Calculated properties

Compound & Space group & Case & Method & Remark & Result \\
\hline
V3Fe5Zn2 & #8 & - & r²SCAN & - & mass density 7.41 g cm⁻³; E_hull (compound itself excluded from the hull) 60 meV per atom; cohesive energy (E_coh) 4.09 eV/atom; density of states at the Fermi level 0.44 per eV per atom \\
K2RuNbO6 & #225 & - & HSE06 & - & calculated electronic band gap 0.8 eV \\
MgAl2TiO6 & #33 & - & r²SCAN & - & average volume per atom 10 Å^3/atom \\
GeAs2Se5 & #1 & no spin & r²SCAN+rVV10 & - & average volume per atom 30 Å^3/atom \\
Ca2ReO4 & #61 & (010)-oriented surface & r²SCAN & may be polar & E_surf 1.0 J m⁻² \\
CaIrAl2 & #63 & - & r²SCAN & - & B0 63 GPa \\
Th4ScCoPd14 & C2/m & - & r²SCAN & - & E_f -0.9 eV/atom \\
BiCoGaO4(O2) & #62 & - & r²SCAN+U+rVV10 & - & mass density 6.83 g cm⁻³; E_hull (compound itself excluded from the hull) 73 meV per atom \\